According to LDA, PbGeSi16C2 (space group Cm, monoclinic) (remark: doubtful: it includes the strain energy of another functional's geometry) has a mixing energy relative to GeSi8C and PbSi8C in the R3m structure of -4.354 meV atom⁻¹.